Simulation summary

- MnRu<sub>3</sub> intermetallic (P6<sub>3</sub>/mmc, No. 194): r²SCAN ε<sub>2</sub>^inter(0.5 eV) 72, ε<sub>2</sub>^inter(0.75 eV) 55, ε<sub>2</sub>^inter(1 eV) 52, ε<sub>2</sub>^inter(1.25 eV) 49, ε<sub>2</sub>^inter(1.5 eV) 52, ε<sub>2</sub>^inter(2 eV) 50
- scandium iridium palladium boride (ScIr<sub>2</sub>PdB) (P4/mmm, No. 123): r²SCAN ε<sub>2</sub>^inter(0.5 eV) 24, ε<sub>2</sub>^inter(0.75 eV) 28, ε<sub>2</sub>^inter(1 eV) 35, ε<sub>2</sub>^inter(1.25 eV) 25, ε<sub>2</sub>^inter(1.5 eV) 21, ε<sub>2</sub>^inter(2 eV) 30
- Sc<sub>4</sub>CCl<sub>6</sub> (Pbam, No. 55): r²SCAN ε<sub>2</sub>^inter(3 eV) 2.4, ε<sub>2</sub>^inter(5 eV) 2.8
- WPt<sub>12</sub>Zn<sub>3</sub> intermetallic (P4/mmm, No. 123): r²SCAN ε<sub>2</sub>^inter(0.5 eV) 75, ε<sub>2</sub>^inter(0.75 eV) 50, ε<sub>2</sub>^inter(1 eV) 48, ε<sub>2</sub>^inter(1.25 eV) 43, ε<sub>2</sub>^inter(1.5 eV) 50, ε<sub>2</sub>^inter(2 eV) 32
- YScHf2N4 (Imma): r²SCAN ε<sub>2</sub>^inter(0.5 eV) 13, ε<sub>2</sub>^inter(0.75 eV) 4.2, ε<sub>2</sub>^inter(1 eV) 2.0, ε<sub>2</sub>^inter(1.25 eV) 1.1, ε<sub>2</sub>^inter(1.5 eV) 0.71, ε<sub>2</sub>^inter(2 eV) 0.36
- VW<sub>8</sub> intermetallic (I4/mmm, No. 139): r²SCAN ε<sub>2</sub>^inter(3 eV) 21, ε<sub>2</sub>^inter(5 eV) 22
- ordered Hf<sub>0.25</sub>Zr<sub>0.75</sub>As (P3m1, No. 156): r²SCAN ε<sub>2</sub>^inter(0.5 eV) 49, ε<sub>2</sub>^inter(0.75 eV) 40, ε<sub>2</sub>^inter(1 eV) 34, ε<sub>2</sub>^inter(1.25 eV) 32, ε<sub>2</sub>^inter(1.5 eV) 27, ε<sub>2</sub>^inter(2 eV) 16
- Mg<sub>3</sub>TaRh<sub>4</sub> intermetallic (Pmmm, No. 47): r²SCAN ε<sub>2</sub>^inter(0.5 eV) 44, ε<sub>2</sub>^inter(0.75 eV) 48, ε<sub>2</sub>^inter(1 eV) 29, ε<sub>2</sub>^inter(1.25 eV) 27, ε<sub>2</sub>^inter(1.5 eV) 27, ε<sub>2</sub>^inter(2 eV) 21
- rubidium lead cerium sulfide (Rb<sub>3</sub>Pb<sub>2</sub>CeS<sub>6</sub>) (C2/m, No. 12): r²SCAN+rVV10 ε<sub>2</sub>^inter(0.5 eV) 1.3, ε<sub>2</sub>^inter(0.75 eV) 0.17, ε<sub>2</sub>^inter(1 eV) 2.0, ε<sub>2</sub>^inter(1.25 eV) 2.5, ε<sub>2</sub>^inter(1.5 eV) 3.4, ε<sub>2</sub>^inter(2 eV) 2.9
- La<sub>3</sub>Ni<sub>4</sub>Al<sub>2</sub> intermetallic (C2/m, No. 12): r²SCAN ε<sub>2</sub>^inter(3 eV) 13, ε<sub>2</sub>^inter(5 eV) 5.4
- Zr<sub>2</sub>CoRu intermetallic (P4/mmm, No. 123): r²SCAN ε<sub>2</sub>^inter(3 eV) 19, ε<sub>2</sub>^inter(5 eV) 14
- YCo<sub>2</sub>Al<sub>5</sub> intermetallic (Immm, No. 71): r²SCAN ε<sub>2</sub>^inter(0.5 eV) 56, ε<sub>2</sub>^inter(0.75 eV) 46, ε<sub>2</sub>^inter(1 eV) 30, ε<sub>2</sub>^inter(1.25 eV) 22, ε<sub>2</sub>^inter(1.5 eV) 18, ε<sub>2</sub>^inter(2 eV) 19
- lanthanum silver gallium germanide (LaAg<sub>2</sub>GaGe) (P4/nmm, No. 129): r²SCAN ε<sub>2</sub>^inter(3 eV) 11, ε<sub>2</sub>^inter(5 eV) 6.6
- Cu8Al (I4/mmm): r²SCAN ε<sub>2</sub>^inter(0.5 eV) 65, ε<sub>2</sub>^inter(0.75 eV) 20, ε<sub>2</sub>^inter(1 eV) 10, ε<sub>2</sub>^inter(1.25 eV) 5.6, ε<sub>2</sub>^inter(1.5 eV) 3.3, ε<sub>2</sub>^inter(2 eV) 4.1
- Mg<sub>5</sub>AgSn<sub>4</sub> intermetallic (P4/mmm, No. 123): r²SCAN ε<sub>2</sub>^inter(3 eV) 8.1, ε<sub>2</sub>^inter(5 eV) 2.3
- CaAu<sub>3</sub>In<sub>2</sub> intermetallic (P6/mmm, No. 191): r²SCAN ε<sub>2</sub>^inter(0.5 eV) 68, ε<sub>2</sub>^inter(0.75 eV) 81, ε<sub>2</sub>^inter(1 eV) 33, ε<sub>2</sub>^inter(1.25 eV) 17, ε<sub>2</sub>^inter(1.5 eV) 15, ε<sub>2</sub>^inter(2 eV) 13
- titanium gallium hydride (Ti<sub>3</sub>GaH) (Pm-3m, No. 221): r²SCAN ε<sub>2</sub>^inter(3 eV) 14, ε<sub>2</sub>^inter(5 eV) 7.3
- BaSrPt2Ga4 (Amm2): r²SCAN ε<sub>2</sub>^inter(0.5 eV) 54, ε<sub>2</sub>^inter(0.75 eV) 32, ε<sub>2</sub>^inter(1 eV) 29, ε<sub>2</sub>^inter(1.25 eV) 25, ε<sub>2</sub>^inter(1.5 eV) 21, ε<sub>2</sub>^inter(2 eV) 14
- LaGa<sub>2</sub> intermetallic (I4<sub>1</sub>/amd, No. 141): r²SCAN ε<sub>2</sub>^inter(3 eV) 13, ε<sub>2</sub>^inter(5 eV) 11
- Nb<sub>3</sub>WMo<sub>4</sub> intermetallic (P4/mmm, No. 123): r²SCAN ε<sub>2</sub>^inter(0.5 eV) 26, ε<sub>2</sub>^inter(0.75 eV) 31, ε<sub>2</sub>^inter(1 eV) 31, ε<sub>2</sub>^inter(1.25 eV) 32, ε<sub>2</sub>^inter(1.5 eV) 33, ε<sub>2</sub>^inter(2 eV) 20
- titanium tantalum indium carbide (TiTaInC) (P-6m2, No. 187): r²SCAN ε<sub>2</sub>^inter(0.5 eV) 35, ε<sub>2</sub>^inter(0.75 eV) 41, ε<sub>2</sub>^inter(1 eV) 32, ε<sub>2</sub>^inter(1.25 eV) 28, ε<sub>2</sub>^inter(1.5 eV) 25, ε<sub>2</sub>^inter(2 eV) 16
- lanthanum scandium antimonide (La<sub>3</sub>ScSb<sub>5</sub>) (P6<sub>3</sub>/mcm, No. 193): r²SCAN+rVV10 ε<sub>2</sub>^inter(3 eV) 15, ε<sub>2</sub>^inter(5 eV) 10
- Ca<sub>3</sub>Zn<sub>7</sub>Ga<sub>4</sub> intermetallic (C2/m, No. 12): r²SCAN ε<sub>2</sub>^inter(3 eV) 14, ε<sub>2</sub>^inter(5 eV) 5.4
- Sr<sub>3</sub>MgRh<sub>3</sub> intermetallic (Cmcm, No. 63): r²SCAN ε<sub>2</sub>^inter(3 eV) 11, ε<sub>2</sub>^inter(5 eV) 3.6
- Sc<sub>8</sub>As<sub>3</sub>PSe<sub>4</sub> (R-3m, No. 166): r²SCAN ε<sub>2</sub>^inter(0.5 eV) 3.0, ε<sub>2</sub>^inter(0.75 eV) 4.4, ε<sub>2</sub>^inter(1 eV) 6.2, ε<sub>2</sub>^inter(1.25 eV) 3.6, ε<sub>2</sub>^inter(1.5 eV) 2.8, ε<sub>2</sub>^inter(2 eV) 5.1
- Zr2O (P42/mnm): r²SCAN ε<sub>2</sub>^inter(3 eV) 16, ε<sub>2</sub>^inter(5 eV) 9.2
- MnZn<sub>2</sub> intermetallic (I4/mmm, No. 139): r²SCAN ε<sub>2</sub>^inter(0.5 eV) 19, ε<sub>2</sub>^inter(0.75 eV) 17, ε<sub>2</sub>^inter(1 eV) 15, ε<sub>2</sub>^inter(1.25 eV) 13, ε<sub>2</sub>^inter(1.5 eV) 15, ε<sub>2</sub>^inter(2 eV) 17
- NbPd<sub>7</sub> intermetallic (I4/mmm, No. 139): r²SCAN ε<sub>2</sub>^inter(0.5 eV) 47, ε<sub>2</sub>^inter(0.75 eV) 57, ε<sub>2</sub>^inter(1 eV) 61, ε<sub>2</sub>^inter(1.25 eV) 65, ε<sub>2</sub>^inter(1.5 eV) 53, ε<sub>2</sub>^inter(2 eV) 31
- C16 Zr2Ni (I4/mcm): r²SCAN ε<sub>2</sub>^inter(0.5 eV) 121, ε<sub>2</sub>^inter(0.75 eV) 87, ε<sub>2</sub>^inter(1 eV) 59, ε<sub>2</sub>^inter(1.25 eV) 45, ε<sub>2</sub>^inter(1.5 eV) 32, ε<sub>2</sub>^inter(2 eV) 21
- Tb3InN (Pm-3m): r²SCAN ε<sub>2</sub>^inter(3 eV) 12, ε<sub>2</sub>^inter(5 eV) 6.8
- LaCu2Zn5 (Immm): r²SCAN ε<sub>2</sub>^inter(0.5 eV) 92, ε<sub>2</sub>^inter(0.75 eV) 62, ε<sub>2</sub>^inter(1 eV) 50, ε<sub>2</sub>^inter(1.25 eV) 33, ε<sub>2</sub>^inter(1.5 eV) 26, ε<sub>2</sub>^inter(2 eV) 15
- Mg<sub>5</sub>IrAu intermetallic (P4/mmm, No. 123): r²SCAN ε<sub>2</sub>^inter(3 eV) 11, ε<sub>2</sub>^inter(5 eV) 2.7